First-principles data

With r²SCAN+rVV10 on rescaled r²SCAN geometries, we obtain for a B interstitial defect in Mo3Al in Pm-3n (B at the most stable site, with 5 Mo and 2 Al neighbors, relative to α-rhombohedral boron) (remark: not checked against measurements) a solution energy without ZPE correction of 2.53 eV. With RPBE//rev-vdW-DF2, we obtain for Sc(CH3NCH2) adsorbed on the ScSi (010) face terminated by scandium and silicon (c axis shortest, b axis longest) (remark: the same calculation in rev-vdW-DF2 missed its lab check) an E_f (vs. Sc(s), CH4(g), NH3(g), H2(g)) of 2.21 eV. With rev-vdW-DF2, we obtain for the transition state for diffusion of H into the Mo(110) surface (the most weakly bound atom of an adsorbed layer of 10.7 H atoms/nm² (6 per cell), with the others left on the surface, between its most stable site up to 2.15 Å deep and that 2.15 to 4.3 Å deep) a maximum displacement of a substrate atom due to all H atoms in the supercell of 0.14 Å and a substrate distortion energy E_dist per cell from all hydrogen atoms combined of 0.46 eV. With r²SCAN+rVV10 on r²SCAN geometries, we obtain for one impact of a neutral 35 eV Ar atom on pristine amorphous InGaZnO4 surface (incident along the surface normal, impact point 0.1 Å from the centre of the widest gap among the topmost atoms, path 1.13 Å from O at 1.8 Å below the top and 1.83 Å from Zn at 2.4 Å below the top, substrate at 0 K, snapshot at maximum force on the projectile) (remark: not checked against measurements; one trajectory, not a mean; a learned potential made the glass) a PE vs. resting slab + distant projectile of 18.71 eV. With r²SCAN+rVV10, we obtain for polar orthorhombic (Pca21) ZrO2 with Mg on 3.12% of the cation sites and Mo on 3.12% of the cation sites (stress-free, one quasi-random Zr30MgMoO64 cell, uniform polarization reversal through the tetragonal structure) (remark: not checked against measurements) a polarization switching barrier of 28.0 meV per formula unit, a total energy change on polarization reversal with the dopant configuration frozen of -1.7 meV per formula unit and a spontaneous polarization Ps (half the switched charge along c) of 52.6 μC/cm2. Calculations on the reaction O-H* + SiCl4 → O-SiCl3* + HCl (first ligand exchange) on wurtzite-type ZnO(0001) with a hydroxyl coverage of 5.6 bridging OH per nm² (simulation cell of area 1.08 nm²) with HSE06-D3(BJ)//r²SCAN+rVV10 (remark: the polar slab has an unscreened field; the saddle covers only part of the step) yield a calculated electronic gap of the thin slab model with its surface states in the TS structure of 2.91 eV. Calculations on the reaction (O)2Si(SiCl3)Cl* + H2O → (O)2Si(SiCl3)(OH)* + HCl (co-reactant's ligand exchange; following O-H* + Si2Cl6 → O-Si(SiCl3)Cl2* + HCl and then O-H* + O-Si(SiCl3)Cl2* → (O)2Si(SiCl3)Cl* + HCl; the grafted Si is bonded to two O of the surface; SiCl3 = trichlorosilyl) on amorphous SiO2 surface with 4.1 OH groups per square nanometer (simulation cell of area 1.45 nm²) with transition-state theory on rev-vdW-DF2//r²SCAN+rVV10 (remark: r2SCAN+rVV10 missed its lab check on barriers; a higher saddle may lie on the way; one patch of a glass that a learned potential made) yield a base-10 logarithm of the forward reaction rate (s⁻¹ per vacant site) for the gaseous reactant at 1 Torr and 100 °C of -1.9, a base-10 logarithm of the forward reaction rate (s⁻¹ per vacant site) for the gaseous reactant at 1 Torr and 200 °C of -1.3, a base-10 logarithm of the forward reaction rate (s⁻¹ per vacant site) for the gaseous reactant at 1 Torr and 300 °C of -0.8, a base-10 logarithm of the forward reaction rate (s⁻¹ per vacant site) for the gaseous reactant at 1 Torr and 400 °C of -0.5, a log10 of the first-order rate constant in s⁻¹ for barrier crossing from the adsorbed state at 100 °C of 2.2 and a log10 of the first-order rate constant in s⁻¹ for barrier crossing from the adsorbed state at 200 °C of 4.1. With transition-state theory on PBEsol, we obtain for an isolated Au adatom at the A-type step (square microfacet) of Pt(111) (remark: the same calculation in r2SCAN+rVV10 missed its lab check on barriers) a per-path rate constant for hopping along the foot of the step at 25 °C of 920 s⁻¹, a per-path rate constant for hopping along the foot of the step at 100 °C of 74000 s⁻¹, a per-path rate constant for hopping along the foot of the step at 250 °C of 1.1e+07 s⁻¹ and a per-path rate constant for hopping along the foot of the step at 400 °C of 1.8e+08 s⁻¹. Calculations on Fe on Al's site at the 1/2⟨110⟩ 60° dislocation in Al in Fm-3m (Burgers vector 1/2⟨110⟩, line along ⟨110⟩, glide plane (111), one defect per 8.5 Å of line) with DFT-PBEsol yield a shortest interatomic distance to Fe in the bulk crystal of 2.72 Å, a Löwdin charge of Fe in the bulk of 0.48 e and a Hirshfeld-projected atomic moment of iron at a bulk site, away from the dislocation of 0.22 μ_B. Calculations on a Ga atom (bonded to 5 O; 3.49 Å from the defect) at interstitial H (charge -1; as a hydroxyl; nearest metals Zn at 2.4 Å, Ga at 2.4 Å, Ga at 2.4 Å, Ga at 2.5 Å and Ga at 2.7 Å) in amorphous In-Ga-Zn oxide (In:Ga:Zn = 1:4:1) with LAK on r²SCAN geometries (remark: such values missed their lab check; a learned potential made the glass; metals trap two of the electrons, and in HSE06 such forms are almost never as stable as charge +1; includes a lasting rearrangement of the glass) yield a ⁷¹Ga quadrupolar coupling constant C_Q of -10.7 MHz. Calculations on a Ti atom (in C6H18N3Ti; bonded to 3 N, and to 2 Ni of the surface) of the adsorbed product of the step Ti(NMe2)4 → Ti(NMe2)3* + NMe2* on clean (111) surface of nickel (surface coverage 1.20 nm⁻²) with r²SCAN ΔSCF on r²SCAN+rVV10 geometries (remark: its lab check passed, but had no case like this; its calibration, in a metal, may not carry over; the product may have lower forms; less sure for a transition metal in a compound) yield a binding energy of the Ti 2p3/2 photoemission line (zero at the Fermi level, calibrated using one measured line) of 454.74 eV. With PBEsol on HSE06 geometries, we obtain for a complex of substitutional La on the Hf site and substitutional La on the Hf site in polar orthorhombic HfO2 in Pca2_1 (charge -1, spin 1/2, about C1 symmetry, nucleus: Hf with 7 O at 1.99 to 2.23 Å, 2.2 Å from the atom with the most spin) (remark: this charge is never the stable one; the defect's images may have set the spin's place; the electron may be partly the host's own; the isotropic part lacks core polarization) a ¹⁷⁷Hf isotropic hyperfine parameter a_iso of -18.2 MHz and a ¹⁷⁷Hf dipolar HFC A_dip (A∥ = A_iso + 2A_dip) of -0.44 MHz. Calculations on a 3-atom nickel nucleus on the surface of monolayer MoTe2 with r²SCAN+rVV10 (remark: this method missed its lab check; reactions weren't searched for, so a lower one may exist) yield an energy of the surface-bond-breaking configuration relative to the lowest-energy intact configuration of -0.55 eV. Calculations on the reaction O(surface) + Br2(g) → 2 Br(surface) + 1/2 O2(g) on pristine rutile GeO2(110) after substitution of 2 Br for each of 5.6 O/nm² (cell area 1.07 nm²) with rev-vdW-DF2//r²SCAN+rVV10 (remark: not checked against measurements; a rebuilt layer, which a real surface needn't reach; sensitive to the slab's thickness) yield an integral reaction energy at this coverage, averaged from zero coverage of 0.68 eV. Calculations on the aqueous oxidation of the Si-Si bond of Si(SiH3)3-SiH3 (a silicon cluster model) by H2O2 with F⁻ (3 extra waters included explicitly, relative to the preassociated etchant at 1 M, multistep oxidation path) with PBE0-D3(BJ)/SMD//B3LYP-D4 (remark: this method missed its lab check; the change with temperature is unreliable) yield a log10 of the reaction rate per bond in 1/s from the Eyring equation at 80 °C with the preassociated etchant complex at 1 M of -1.4. Calculations on randomly distributed Ti_Al substitutional defects in IrAl in Pm-3m (concentration 24% on the aluminum sublattice, 11.8 per 100 sites overall) with r²SCAN on PBEsol geometries (remark: a cell changed shape, which a film might not allow) yield an electronic density of states at the Fermi energy, N(EF) of 0.25 states/(eV atom).